(100) twist boundary (Σ5) of copper by r2SCAN (our DFT code, on a learned potential's structure) => specific resistance 0.1588 fΩ m²
Ge-site S at the junction of amorphous Ti$_{0.50}$Ge$_{0.50}$ with Ge (sample no. 3, layer 1, site no. 4, local environment: 2 Ti, 3 Ge) by r2SCAN (VASP, relaxed) => impurity segregation energy from the bulk -1.96 eV, electron SBH shift -0.288 eV, volume change on adding the dopant -3.80 Å3
chemisorbed O on 1 ML Re/Pt(111) strained by +5% by PET-MAD (a learned potential) => oxygen adsorption energy (θ = 1/4 ML) -5.51 eV, oxygen adsorption energy for the coverage step from 1/4 to 1/2 ML -5.08 eV, incremental adsorption energy of O from 1/2 to 1 ML coverage -3.12 eV, perpendicular O–substrate stretch at θ = 1/4 ML 402 1/cm
atomic oxygen on the Y(0001) surface by the mean of r2SCAN and BEEF-vdW => oxygen adsorption energy (θ = 1/4 ML) -6.35 eV, oxygen adsorption energy for the coverage step from 1/4 to 1/2 ML -6.36 eV, incremental adsorption energy of O from 1/2 to 1 ML coverage -6.43 eV, Δφ(θ = 1/4 ML) 0.17 eV, perpendicular O–substrate stretch at θ = 1/4 ML 203 1/cm, energy change ΔE for reversing the order of the top two layers beneath an oxygen adlayer 0.00 eV per atom
Σ27(115) grain boundary in Cu with S in hole 1 and its roomy atom taken out by LDA (SIESTA, unrelaxed, minimal basis) => specific resistance 0.8728 fΩ m²
B for Si in plane 1 (site 5, with 1 Ti and 4 Si as neighbours) at a contact of amorphous Ti0.50Si0.50 on Si, wide sample 6 by DFT-r2SCAN => volume change on adding the dopant -9.98 Å3, energy remaining after the dopant is removed 0.00041 eV, magnitude of the volume change remaining once the dopant is removed 0.25 Å3
a-Ni$_{0.50}$Si$_{0.50}$/Si interface model 3 with Sb_Si in plane 2 (site 1, 4 Si in the first shell) by PET-MAD (a learned potential, unrelaxed) => impurity segregation energy from the bulk -0.128 eV
O$_{2}$/Nb(110) (strain ε = -2%, θ$_{O}$ = 1/2 ML) by the mean of r2SCAN and BEEF-vdW => E$_{act}$ (O$_{2}$ diss.) 0.00 eV, dissociative ΔE$_{ads}$ of O$_{2}$ -8.32 eV, Φ before O$_{2}$ adsorption 5.19 eV
Σ5(310) boundary in Mo with co-segregated C (interstitial positions 1 and 2) and O (small-volume substitutional position) by r2SCAN (CP2K, on a learned potential's structure) => specific resistance 1.540 fΩ m²
germanium diffusion via the Si⁰–Si²⁺–O pathway at a rough SiO$_{2}$/Si(001) interface (entry 26: d(Si–Si) = 2.38 Å, ∠Si–O–Si = 142°) by PET-MAD (a learned potential) => reaction energy of the hop -1.59 eV, diffusion barrier 0.268 eV
In_Ge on the film side of the a-Ti$_{0.50}$(Si,Ge)0.50/Si$_{0.5}$Ge$_{0.5}$ contact (sample 4, site 9, neighbors: 5 Ti + 1 Ge + 2 Si) by PET-MAD (a learned potential, unrelaxed) => impurity segregation energy from the bulk 0.104 eV
O$_{2}$ on pristine Rh(111) by BEEF-vdW (VASP, free layers: 2, layers: 4) => E$_{act}$ (O$_{2}$ diss.) 0.00 eV, dissociative ΔE$_{ads}$ of O$_{2}$ -3.65 eV, Φ before O$_{2}$ adsorption 5.37 eV
O$_{ads}$ on W(110) (O$_{2}$ dose 100 L, dosing temperature 300 K) by kinetic Monte Carlo on PET-MAD (a learned potential) => O coverage 0.75 ML
Se for Si in plane 3 (site 2, with 1 Ge and 3 Si as neighbours) at a contact of amorphous Ti0.50(Si,Ge)0.50 on Si0.5Ge0.5, sample 13 by PET-MAD (a learned potential, unrelaxed) => impurity segregation energy from the bulk -0.793 eV
(11-23) ruthenium grain boundary containing an interstitial sulfur impurity in cavity 1 by LDA (VASP, on a learned potential's structure) => segregation energy normalized by the number of defects -2.08 eV, grain-boundary energy γ$_{GB}$ 0.869 J/m²
Ar diffusion via the O–Si⁴⁺–O path around site 7 (∠Si–O–Si = 131° and 127°) in Si(111)/SiO$_{2}$ interface model A at a strain of -2.4% by PET-MAD (a learned potential) => formation energy (reference: atom in c-Si) -6.51 eV, reaction energy of the hop 0.708 eV